vdW-DF3-opt2 predicts that trigonal Sc2Se (P-3m1) has an electronic DOS in a window of about ±0.4 eV centered on the Fermi energy of 1.166 states/eV per atom. r²SCAN+SOC gives hexagonal Pt2Te (P63/mmc) an electronic DOS in a window of about ±0.4 eV centered on the Fermi energy of 0.459 states/eV per atom. AM05 gives an antimony-on-silicon substitution (Sb_{Si}) in tetragonal Sc2Rh5B2Si (P4/mbm) (1 out of 4) an electronic DOS in a window of about ±0.4 eV centered on the Fermi energy of 0.271 states/eV per atom. r²SCAN+D3(BJ)-ATM predicts that a neutral copper-on-zinc antisite (Cu_{Zn}) in trigonal Mg3Cu2Zn2P4 (P-3m1) (supercell size: 33 atoms) has an electronic DOS in a window of about ±0.4 eV centered on the Fermi energy of 0.102 states/eV per atom. DFT-LDA gives an indium-on-tin substitution (In_{Sn}) in antiperovskite Y3SnC (1 out of 8) an electronic DOS in a window of about ±0.4 eV centered on the Fermi energy of 0.412 states/eV per atom. OFR2 predicts that Nb2AlC MAX phase (P63/mmc) has an electronic DOS in a window of about ±0.4 eV centered on the Fermi energy of 0.376 states/eV per atom. r2SCAN meta-GGA predicts that a neutral gold vacancy (V_{Au}) (site 3 of 3) in tetragonal La2Au4InGa3 (P-4m2) (supercell size: 30 atoms) has an electronic DOS in a window of about ±0.4 eV centered on the Fermi energy of 0.529 states/eV per atom. HSE06 hybrid DFT predicts that a neutral platinum-on-lanthanum antisite (Pt_{La}) in tetragonal La2Pt4AuSn3 (P-4m2) (supercell size: 30 atoms) has an electronic DOS in a window of about ±0.4 eV centered on the Fermi energy of 0.461 states/eV per atom. HISS gives a copper-on-iridium substitution (Cu_{Ir}) in tetragonal IrPt (P4/nmm) (1 out of 16) an electronic DOS in a window of about ±0.4 eV centered on the Fermi energy of 0.652 states/eV per atom. N12 gives a neutral P vacancy (7-fold site) in U2Ni12P7 (P-6) (42-atom cell) an electronic DOS in a window of about ±0.4 eV centered on the Fermi energy of 0.994 states/eV per atom, a spin polarization around the Fermi energy of 29.59 %, a total magnetization of the cell of 8.585 Bohr magnetons and a maximum spin magnetic moment on a single atom of 1.872 Bohr magnetons. DFT-LDA predicts that rhombohedral Ta4Mo3 (R3m) has an electronic DOS in a window of about ±0.4 eV centered on the Fermi energy of 0.813 states/eV per atom. HSE06 hybrid DFT gives Sc substituting for Ba in trigonal BaSi2 (P-3m1) (11.1% Sc) an electronic DOS in a window of about ±0.4 eV centered on the Fermi energy of 0.208 states/eV per atom. OFR2 gives an aluminum-on-tin substitution (Al_{Sn}) in cubic RhSn2 (Fm-3m) (1 out of 16) an electronic DOS in a window of about ±0.4 eV centered on the Fermi energy of 0.422 states/eV per atom. r2SCAN meta-GGA gives an aluminum-on-indium substitution (Al_{In}) (5-fold site) in orthorhombic In3GeO6 (Cmc21) (1 out of 12) an electronic DOS in a window of about ±0.4 eV centered on the Fermi energy of 0.107 states/eV per atom. HSE06 hybrid DFT gives tetragonal LaRuRhAs2 (I-4m2) an electronic DOS in a window of about ±0.4 eV centered on the Fermi energy of 0.378 states/eV per atom. DFT (PBEsol) predicts that tetragonal Fe3Co3Pd (I4mm) has an electronic DOS in a window of about ±0.4 eV centered on the Fermi energy of 0.907 states/eV per atom, a spin polarization around the Fermi energy of -49.92 % and a maximum spin magnetic moment on a single atom of 2.794 Bohr magnetons. r2SCAN meta-GGA predicts that a palladium-on-chromium substitution (Pd_{Cr}) in L12-ordered CrPt3 (1 out of 8) has an electronic DOS in a window of about ±0.4 eV centered on the Fermi energy of 1.151 states/eV per atom, a spin polarization around the Fermi energy of 39.95 %, a total magnetization of the cell of 20.26 Bohr magnetons and a maximum spin magnetic moment on a single atom of 3.200 Bohr magnetons. MS0 gives a tellurium-on-selenium substitution (Te_{Se}) in monoclinic Pd2SeS3 (P21) (1 out of 4) an electronic DOS in a window of about ±0.4 eV centered on the Fermi energy of 0.095 states/eV per atom. r2SCAN meta-GGA gives a neutral Al-on-Ti antisite in TiMo5PtAl (Pmm2) (32-atom cell) an electronic DOS in a window of about ±0.4 eV centered on the Fermi energy of 0.834 states/eV per atom. r²SCAN+rVV10 gives Nb substituting for Mo in Ta3W2Mo (P3m1) (1 in 6) an electronic DOS in a window of about ±0.4 eV centered on the Fermi energy of 0.744 states/eV per atom. optPBE-vdW gives a silver-on-rhodium substitution (Ag_{Rh}) in cubic IrRhZnAl (F-43m) (1 out of 8) an electronic DOS in a window of about ±0.4 eV centered on the Fermi energy of 0.283 states/eV per atom. r²SCAN+D3(BJ)-ATM+SOC predicts that a neutral ruthenium-on-iridium antisite (Ru_{Ir}) (site 3 of 3) in monoclinic RuIr3 (C2/m) (supercell size: 32 atoms) has an electronic DOS in a window of about ±0.4 eV centered on the Fermi energy of 0.884 states/eV per atom. DFT (PBEsol) gives orthorhombic Li9SiGe2 (Immm) an electronic DOS in a window of about ±0.4 eV centered on the Fermi energy of 0.330 states/eV per atom and a mixing energy relative to Li3Ge and Li3Si in the Fm-3m structure of 0.050 meV atom⁻¹. r2SCAN meta-GGA gives Zn substituting for Pd (next to 8 Zr) in HfZr3Pd2 (P4mm) (1 in 8) an electronic DOS in a window of about ±0.4 eV centered on the Fermi energy of 0.676 states/eV per atom. HSE06 hybrid DFT gives a neutral O interstitial in Al3BN2P2 (P3m1) (32-atom cell) an electronic DOS in a window of about ±0.4 eV centered on the Fermi energy of 0.058 states/eV per atom. HSE06 hybrid DFT predicts that a vanadium-on-titanium substitution (6-fold site) in monoclinic Ti5PdSb2 (C2/c) (1 out of 20) has an electronic DOS in a window of about ±0.4 eV centered on the Fermi energy of 0.772 states/eV per atom. r²SCAN-L gives rhombohedral In2Al2P3Sb (R3m) an electronic DOS in a window of about ±0.4 eV centered on the Fermi energy of 0.068 states/eV per atom. r2SCAN meta-GGA predicts that NbPd6Sb (P4/mmm) has an electronic DOS in a window of about ±0.4 eV centered on the Fermi energy of 0.571 states/eV per atom. DFT (PBEsol) predicts that a neutral manganese-on-molybdenum antisite (Mn_{Mo}) in cubic MoMn2Al (Fm-3m) (supercell size: 32 atoms) has an electronic DOS in a window of about ±0.4 eV centered on the Fermi energy of 0.876 states/eV per atom, a spin polarization around the Fermi energy of -43.60 %, a total magnetization of the cell of 10.93 Bohr magnetons and a maximum spin magnetic moment on a single atom of 1.655 Bohr magnetons. r2SCAN meta-GGA predicts that monoclinic CaCu8Zn4 (C2/m) has an electronic DOS in a window of about ±0.4 eV centered on the Fermi energy of 0.338 states/eV per atom. rVV10 gives a neutral Sn vacancy (site 2 of 2) in Sn2Pt2S3Se5 (P3m1) (48-atom cell) an electronic DOS in a window of about ±0.4 eV centered on the Fermi energy of 0.296 states/eV per atom. DFT (PBEsol) gives monoclinic Co3CuNi4 (P2/m) an electronic DOS in a window of about ±0.4 eV centered on the Fermi energy of 1.176 states/eV per atom, a spin polarization around the Fermi energy of -66.99 %, a maximum spin magnetic moment on a single atom of 1.696 Bohr magnetons and a mixing energy relative to Co3Ni5 and Co3Cu5 in the P2/m structure of 16.39 meV atom⁻¹.